{"formula": "La2Cu2O5", "sg": "Pbam", "case": "In_Cu defect, 1 in 8", "xc": "HSE06", "density of states within about 0.4 eV of the Fermi energy [states/eV per atom]": 0.162}
{"formula": "Ti3VC2N2", "sg": "P4/mmm", "xc": "HSE06", "density of states within about 0.4 eV of the Fermi energy [states/eV per atom]": 0.334}
{"formula": "Sr7CaSb2As2", "sg": "C2", "case": "middle pair", "xc": "MS-PBEl", "density of states within about 0.4 eV of the Fermi energy [states/eV per atom]": 0.460}
{"formula": "WCoRh7", "sg": "Fmm2", "xc": "r²SCAN+rVV10", "density of states within about 0.4 eV of the Fermi energy [states/eV per atom]": 0.975, "DOS spin polarization near EF [%]": 0.61, "largest single-site spin moment (m_max) [μ_B]": 1.852}
{"formula": "Hf2TiPt9", "sg": "P4/mmm", "case": "V_Hf^0 defect, 48-atom cell", "xc": "PBEsol", "density of states within about 0.4 eV of the Fermi energy [states/eV per atom]": 0.376}
{"formula": "RuCu8", "sg": "C2/m", "xc": "PBEsol", "density of states within about 0.4 eV of the Fermi energy [states/eV per atom]": 0.716}
{"formula": "TiRu2Ni2Al3", "sg": "Cm", "case": "Mo_Ti defect, 1 in 4", "xc": "rMS-RPBEl", "density of states within about 0.4 eV of the Fermi energy [states/eV per atom]": 0.517}
{"formula": "Y2Ni4ZnAs3", "sg": "C222", "case": "Cu substituting for Ni (site 2 of 3), 1 in 12", "xc": "PBEsol", "density of states within about 0.4 eV of the Fermi energy [states/eV per atom]": 0.503}
{"formula": "nickel", "sg": "Fm-3m", "case": "Ta_Ni defect, 1 in 27", "xc": "MGGAC", "density of states within about 0.4 eV of the Fermi energy [states/eV per atom]": 1.043, "DOS spin polarization near EF [%]": -69.94, "net spin magnetisation per cell [μ_B]": 16.55, "largest single-site spin moment (m_max) [μ_B]": 0.821}
{"formula": "Mg4Co", "sg": "C2/c", "case": "Ni_Co defect, 1 in 6", "xc": "PBEsol+SOC", "density of states within about 0.4 eV of the Fermi energy [states/eV per atom]": 0.561, "net spin magnetisation per cell [μ_B]": 4.255, "largest single-site spin moment (m_max) [μ_B]": 1.041, "max. abs. orbital moment on a single atom [μ_B]": 0.081}
{"formula": "Ti3InN", "sg": "Cmmm", "case": "In_Ti^0 defect (15-fold site), 30-atom cell", "xc": "r2SCAN", "density of states within about 0.4 eV of the Fermi energy [states/eV per atom]": 0.628}
{"formula": "Zr4AuIn3", "sg": "P4/mmm", "xc": "PBEsol", "density of states within about 0.4 eV of the Fermi energy [states/eV per atom]": 0.670}
{"formula": "Mo5Ir4Rh", "sg": "P4/mmm", "case": "W_Mo defect (site 2 of 3), 10% W", "xc": "r²SCAN+SOC", "density of states within about 0.4 eV of the Fermi energy [states/eV per atom]": 0.582}
{"formula": "Ni7Ge", "sg": "P-6m2", "case": "Co_Ni defect (site 1 of 3), 4.76% Co", "xc": "r2SCAN", "density of states within about 0.4 eV of the Fermi energy [states/eV per atom]": 1.050, "DOS spin polarization near EF [%]": -63.37, "net spin magnetisation per cell [μ_B]": 12.86, "largest single-site spin moment (m_max) [μ_B]": 2.120}
{"formula": "Hf3Zr2C2N3", "sg": "Cm", "xc": "HSE12", "density of states within about 0.4 eV of the Fermi energy [states/eV per atom]": 0.191}
{"formula": "SrWGaO5", "sg": "C2/c", "case": "V substituting for W, 1 in 4", "xc": "r²SCAN+D3(BJ)", "density of states within about 0.4 eV of the Fermi energy [states/eV per atom]": 0.138, "DOS spin polarization near EF [%]": -30.64, "net spin magnetisation per cell [μ_B]": 1.006, "largest single-site spin moment (m_max) [μ_B]": 1.488}
{"formula": "YZr11Ti12Ir12", "sg": "Cm", "xc": "r²SCAN+D3(BJ)", "density of states within about 0.4 eV of the Fermi energy [states/eV per atom]": 0.723}
{"formula": "Ta2Ni3Al", "sg": "P6_3/mmc", "xc": "PBEsol", "density of states within about 0.4 eV of the Fermi energy [states/eV per atom]": 1.162, "modulus of rigidity (Hill average) [GPa]": 108.3, "isotropic Young's modulus in the Voigt–Reuss–Hill (VRH) scheme [GPa]": 279.2, "second-order elastic constant C11 [GPa]": 381.8, "second-order elastic constant C12 [GPa]": 133.8, "second-order elastic constant C13 [GPa]": 137.6}
{"formula": "Mo2CoNi2Si4", "sg": "Imm2", "xc": "vdW-DF2", "density of states within about 0.4 eV of the Fermi energy [states/eV per atom]": 0.618}
{"formula": "TaTi2SiC4", "sg": "P3m1", "case": "Ge_C defect (next to 3 Si and 1 Ta), 1 in 16", "xc": "HSE06", "density of states within about 0.4 eV of the Fermi energy [states/eV per atom]": 0.168}
{"formula": "Pt5Pd7", "sg": "Cm", "case": "Ag_Pd defect (site 4 of 7), 1 in 21", "xc": "HSE12", "density of states within about 0.4 eV of the Fermi energy [states/eV per atom]": 0.986}
{"formula": "FrAgF5", "sg": "C2/m", "case": "V_F^0 defect (site 2 of 3), 28-atom cell", "xc": "r2SCAN", "remark": "doubtful", "density of states within about 0.4 eV of the Fermi energy [states/eV per atom]": 0.184}
{"formula": "Au2Ag", "sg": "Pnma", "case": "Au_Ag^0 defect, 24-atom cell", "xc": "HSE06", "density of states within about 0.4 eV of the Fermi energy [states/eV per atom]": 0.217}
{"formula": "SrAuP", "sg": "Immm", "case": "Sb_P defect, 1 in 8", "xc": "GAM", "remark": "doubtful", "density of states within about 0.4 eV of the Fermi energy [states/eV per atom]": 0.134}
{"formula": "Ti2IrSi2", "sg": "P4/mbm", "xc": "BLYP", "density of states within about 0.4 eV of the Fermi energy [states/eV per atom]": 0.569}
{"formula": "SrAg5", "sg": "F-43m", "case": "Zr_Sr defect, 1 in 4", "xc": "PBEsol", "density of states within about 0.4 eV of the Fermi energy [states/eV per atom]": 0.443}
{"formula": "RhPt3", "sg": "Fmmm", "xc": "LDA", "density of states within about 0.4 eV of the Fermi energy [states/eV per atom]": 1.599}
{"formula": "Pd3Ag2Al", "sg": "C2/m", "xc": "r²SCAN+D3(BJ)+SOC", "density of states within about 0.4 eV of the Fermi energy [states/eV per atom]": 0.254}
{"formula": "D022 niobium trialuminide", "case": "Au_Nb defect, 1 in 9", "xc": "HSE03", "density of states within about 0.4 eV of the Fermi energy [states/eV per atom]": 0.169}
{"formula": "La2Pt3AgSn4", "sg": "P-4m2", "xc": "optB88-vdW", "density of states within about 0.4 eV of the Fermi energy [states/eV per atom]": 0.452}
{"formula": "Ca3Zn", "sg": "Cmcm", "xc": "PBEsol", "density of states within about 0.4 eV of the Fermi energy [states/eV per atom]": 1.099}
{"formula": "HfPd2Te6", "sg": "P-3m1", "case": "Br substituting for Te (site 2 of 3), 1 in 24", "xc": "r²SCAN+D3(BJ)", "density of states within about 0.4 eV of the Fermi energy [states/eV per atom]": 0.435}